DFT results

Q: What does hybrid DFT (HSE06) give for TaNi₆Sb (P4/mmm)?
A: The ΔE_f is -0.2 eV atom⁻¹.

Task: estimate the MACE-MPA-0 (machine-learned potential) result for LiAgGe₂ (P6̄m2).
Answer: ΔE_f 0.5 eV atom⁻¹

Q: What does DFT (LDA) give for SiCl₂F₃I (Cmce) (at a pressure of 0.5 GPa)?
A: The hole conductivity effective mass (directional harmonic mean) is 1.273 m_e.

Task: estimate the DFT-PBEsol result for V₂Cr₂Al₅ (Immm) (+2% biaxial strain in (001), no Poisson relaxation) (remark: doubtful).
Answer: minimum first-shell coordination distance d_min of V 2.397 Å

Task: estimate the SevenNet-0 (machine-learned potential) result for ordered Na₀.₇₅Li₀.₂₅S (Amm2) (remark: doubtful: it relaxed to a cell whose proportions differ from the given one's by over 8%).
Answer: average volume per atom 24 Å^3/atom

Task: estimate the DFT (r2SCAN) result for LaCoIn₅ (P4/mmm) (shear strain of +1.5% between the [100] and [001] directions).
Answer: mean nearest-neighbour (NN) spacing 2.872 Å, minimum first-shell coordination distance d_min of Co 2.700 Å and first-shell Co bond distance (max.) 2.745 Å

Task: estimate the BEEF-vdW result for PbMg₂Cl₆ (P3̄1m) (shear strain of +2.25% between the [11̄00] and [112̄0] directions).
Answer: onset of the high-absorption region (α ≥ 10/μm) 4.425 eV, reflectance (589 nm) 10.60 %, n at 589 nm 1.965, optical constant k at λ = 589 nm 0.000, n at 193 nm 1.200 and optical constant k at λ = 193 nm 0.519

Task: estimate the LDA+U result for MnTcF6 (Fm-3m) (spins ferromagnetic).
Answer: net magnetic moment μ 0.2 μ_B/atom

Task: estimate the DFT-PBEsol result for Hf₂Zr₂CN₃ (P3m1) ((0001) plane strained biaxially by +1.5%).
Answer: DOS near E_F (about ±0.2 eV) 0.255 states/eV per atom, elastic strain energy 9.532 meV atom⁻¹ and average in-plane stress (tensile positive) 8.684 GPa

Task: estimate the DFT (r2SCAN) result for Mn₂Co₃In (P3̄m1).
Answer: net magnetic moment μ 1.5 μ_B/atom

Task: estimate the DFT (r2SCAN) result for Nb₇C₂N₅ (Immm) ((010) plane strained biaxially by -2%).
Answer: DOS near E_F (about ±0.4 eV) 0.414 states/eV per atom, elastic strain energy 19.93 meV atom⁻¹ and average in-plane stress (tensile positive) -15.13 GPa

Q: What does MN15-L give for Rh3Ni3Ru2Al8 (P4/mmm) (P4/mmm order with 50% unlike pairs)?
A: The theoretical energy band gap is 0.0 eV.

Q: What does r2SCAN+D3(BJ)+SOC give for La5Zn2Sn (I4/mcm)?
A: The DOS near E_F (about ±0.4 eV) is 1.075 states/eV per atom.

Q: What does hybrid DFT (HSE06) give for MgHgSn₂Sb₄ (I4̄)?
A: The ΔE_f is -0.1 eV atom⁻¹.

Task: estimate the PBEsol+DMFT result for ε-niobium mononitride (at 1.5 GPa, starting from the P63/mmc structure).
Answer: maximum long-time d-shell magnetic moment in the paramagnetic phase 0.140 μB, largest instantaneous d-shell magnetic moment 1.593 μB and ratio of the quasiparticle effective mass to the band mass 1.128

Task: estimate the DFT (LDA) result for NbVS2Se2 (P-3m1) (remark: doubtful).
Answer: Hill shear modulus 42.35 GPa, polycrystalline Young's modulus (Hill) 101.6 GPa, second-order elastic constant C11 183.7 GPa, second-order elastic constant C12 37.36 GPa, second-order elastic constant C13 18.84 GPa and second-order elastic constant C33 62.27 GPa

Q: What does SevenNet-0 (machine-learned potential) give for Li₂CdSn (Fm3̄m) (same cell size and shape as Li₂CdGe)?
A: The bulk modulus K is 60 GPa.

Q: What does DFT (r2SCAN) give for BaZrN₂ (R3̄m) ((101̄0) plane strained biaxially by -1.6%)?
A: The elastic strain energy is 9.375 meV atom⁻¹ and the average in-plane stress (tensile positive) is -5.807 GPa.

Q: What does DFT (r2SCAN) give for Y₃NiCd₂ (P3̄m1)?
A: The theoretical energy band gap is 0.0 eV.

Q: What does DFT (r2SCAN) give for BaBi2Nb2O9 (I4/mmm) (remark: doubtful: it includes the strain energy of another functional's geometry)?
A: The ΔE_f is -2.5 eV atom⁻¹.

Q: What does DFT (r2SCAN) give for Eu₂H₃I (P3̄m1)?
A: The theoretical energy band gap is 0.2 eV.

Q: What does GFN1-xTB (tight binding) give for AlB₄N₃P₂ (Fmm2) (remark: doubtful)?
A: The hole conductivity effective mass (directional harmonic mean) is 0.395 m_e.

Task: estimate the DFT-PBEsol result for CoAgAu5 (R3m) (no spin).
Answer: average volume per atom 16 Å^3/atom

Task: estimate the DFT-PBEsol result for AgSi₂Sb₂As (Cc) (same cell size and shape as AgSi₂Bi₂As).
Answer: DOS near E_F (about ±0.4 eV) 0.205 states/eV per atom